Crystal  System  Theory  Remark  Result
Ru(0001) (clean surface)  reaction TiCl4 → TiCl3* + Cl* at a full inhibitor layer of aniline (bound by aniline → C6H6N* + ½ H2; 1.9 per nm²), less one molecule per cell,, 1.57 nm² cell  optB88-vdW//r2SCAN+rVV10  not checked against measurements; other bonds change too  reaction energy to the adsorbed products, relative to the separated reactants -3.10 eV
reaction Mo((CH3)3CN)2Cl2* + Al(CH3)3* → Mo((CH3)3CN)2Cl* + Al(CH3)3Cl* on Mo(110)  -  RPBE//rev-vdW-DF2  this method puts whole depositions too far uphill; a pose with a barely broken bond is lower  ΔE$_{rxn}$ (species adsorbed separately) 0.58 eV
hydroxylated rutile SnO$_{2}$(110) with 4.7 terminal OH and 4.7 bridging OH per nm²  reaction O-Sn(NMe2)3* → O-SnH(NMe2)2* + MeN=CH2 (β-hydride elimination; following O-H* + Sn(NMe2)4 → O-Sn(NMe2)3* + HNMe2; the grafted Sn is bonded to one O and one OH of the surface), 1.29 nm² cell  HSE06-D3(BJ)//r2SCAN+rVV10  not checked against measurements; other bonds change too; sensitive to the slab's thickness  energy change of reaction, final state = separated products 1.25 eV; surface reaction energy excluding product desorption 0.66 eV; product desorption energy 0.59 eV
elementary step CH$_{3}$N(CH$_{3}$)CH$_{2}$C(CH$_{3}$)O* → CH$_{3}$CCH$_{2}$N(CH$_{3}$)CH$_{3}$* + O* at the Al/Ni-terminated (110) surface of NiAl  -  optB88-vdW//rev-vdW-DF2  not checked against measurements  ΔE$_{rxn}$ (species adsorbed separately) -0.25 eV
normal-density amorphous SiO$_{2}$ generated by bond switching  reaction Si-O + HF → Si-F + H-O of one molecule with one Si-O bond, at one 1.61 Å bond picked as typical, with the attacked Si bonded to 4 O, and the leaving O to 2 Si at an angle of 141° to the bond  r2SCAN+rVV10  this method missed its lab check on reaction energies; the glass is a bond-switching model  reaction energy relative to the gas-phase molecule and the pristine glass (negative = exothermic) 0.12 eV
CH$_{2}$CH(CH$_{2}$)O(ads) → CH$_{2}$CH(CH)O(ads) + H(ads) on the Rh(211) surface  -  optB88-vdW//rev-vdW-DF2  not checked against measurements  ΔE$_{rxn}$ (species adsorbed separately) -0.31 eV
amorphous HfO2 with 6.7 OH per nm²  reaction GeH4 → GeH3* + H*, 1.19 nm² cell  rev-vdW-DF2//r2SCAN+rVV10  not checked against measurements; one patch of a glass that a learned potential made; the product is barely a minimum  reaction energy to the adsorbed products, relative to the separated reactants 1.12 eV
bare Cu(111)  reaction C2H3O2* → C2H3O* + O* at a full inhibitor layer of acetic acid (bound by AcOH → C2H3O2* + ½ H2; 6.7 per nm²), 1.48 nm² cell  RPBE//r2SCAN+rVV10  r2SCAN+rVV10 missed its lab check on layers' densities and losses; the products may lie far above their lowest places  reaction energy with products adsorbed 2.71 eV
adsorbed NH$_{3}$ + adsorbed F → adsorbed NH$_{2}$ + adsorbed HF on Al-terminated θ-CuAl$_{2}$(001)  -  rev-vdW-DF2  not checked against measurements  ΔE$_{rxn}$ (species adsorbed separately) 1.21 eV
F loss from SiCl$_{3}$F* to give SiCl$_{3}$* and F* on Si-terminated C49-TiSi$_{2}$(021) (a axis shortest, b axis longest)  -  rev-vdW-DF2  not checked against measurements  ΔE$_{rxn}$ (species adsorbed separately) -0.58 eV
stepped silicon (001)-(2×1) surface, rebonded SB edge structure, all other surface sites capped by Cl  reaction H* + H* → H2(g) (recombinative desorption) at two neighbouring rebonded atoms at a step's foot (Si-H and Si-H), 4.73 nm² cell  r2SCAN+rVV10  not checked against measurements  energy change of reaction, final state = separated products 2.35 eV; surface reaction energy excluding product desorption 2.30 eV; product desorption energy 0.05 eV
NH$_{2}$/NH-terminated amorphous Si$_{3}$N$_{4}$ (4.3 NH$_{2}$/nm², 4.3 NH/nm²)  reaction N-H* + HfCp(NMe2)3 → N-Hf(C5H5)(NMe2)2* + HNMe2 (HfCp(NMe2)3 = (cyclopentadienyl)tris(dimethylamido)hafnium) at a full inhibitor layer of 1,2,4-triazole (bound by triazole + NH2* → C2H2N3* + NH3; 3.4 per nm²), 1.16 nm² cell  rev-vdW-DF2//r2SCAN+rVV10  not checked against measurements; its edge-sharing tetrahedra may be unusually reactive; one patch of a glass that a learned potential made; the separated products may be too high; the slab has a lower form  reaction energy from the separated reactants to the separated products 0.02 eV
TiN(111), with a full layer of O in the places of the next N, and H on one O in three  reaction O-H* + Zr(NMe2)4 → O-Zr(NMe2)3* + HNMe2 (Zr(NMe2)4 = tetrakis(dimethylamido)zirconium), 0.93 nm² cell  rev-vdW-DF2//r2SCAN+rVV10  not checked against measurements  reaction energy from the separated reactants to the separated products -1.72 eV
amorphous Ta2O5  reaction Ta-O + NH3 → Ta-NH2 + H-O of one molecule with one Ta-O bond, at one 2.04 Å bond picked for a low transition state, with the attacked Ta bonded to 6 O, and the leaving O to 2 Ta at an angle of 159° to the bond  r2SCAN+rVV10  this method missed its lab check on reaction energies; a learned potential made the glass; other bonds change too; the search is unsure in glasses with a metal; the attacked bond doesn't fully break; includes a lasting rearrangement of the glass  reaction energy relative to the gas-phase molecule and the pristine glass (negative = exothermic) -0.25 eV
organosilicate glass (SiCOH) with one methyl group to each Si (modelled as Si22C22O33H66)  reaction Si-CH3 + H2 → Si-H + CH4 of one molecule with one Si-CH3 bond, at one 1.85 Å bond picked as typical, with the attacked Si bonded to 3 O and 1 C, and the leaving C to 3 H and 1 Si at angles of 110°, 111° and 112° to the bond  PBE0-D3(BJ) on r2SCAN+rVV10 geometries  the same calculation in r2SCAN+rVV10 missed its lab check on reaction energies; the glass is a bond-switching model  reaction energy ΔE (from the isolated molecule and bare glass, byproduct released as gas, negative if favorable) -0.08 eV
amorphous Al$_{2}$O$_{3}$ with 7.2 OH/nm²  reaction Mo(CO)6 → Mo(CO)5* + CO at a full inhibitor layer of trichloro(propyl)silane (bound by Si(nPr)Cl3 + H* → SiC3H7Cl2* + HCl; 2.7 per nm²), 1.11 nm² cell  ωB97M-V//r2SCAN+rVV10  not checked against measurements; one patch of a glass that a learned potential made; the slab has a lower form  reaction energy to the adsorbed products, relative to the separated reactants 2.16 eV; reaction energy from the separated reactants to the separated products 2.33 eV
W(110) (clean surface)  reaction Mo(CO)6 → Mo(CO)6* (between the inhibitors) at a full inhibitor layer of butyl(dimethylamino)dimethylsilane (bound by SiMe2(nBu)(NMe2) → SiC8H20N* + ½ H2; 2.0 per nm²), 1.48 nm² cell  optB88-vdW//r2SCAN+rVV10  not checked against measurements; the inhibitors move aside, over an unknown barrier  reaction energy to the adsorbed products, relative to the separated reactants -2.93 eV
Cl atom transfer from adsorbed Al(CH$_{3}$)ClF to the Al-terminated Al$_{3}$Ti(110) surface, leaving Al(CH$_{3}$)F*  -  RPBE//rev-vdW-DF2  this method puts whole depositions too far uphill  ΔE$_{rxn}$ (species adsorbed separately) 0.18 eV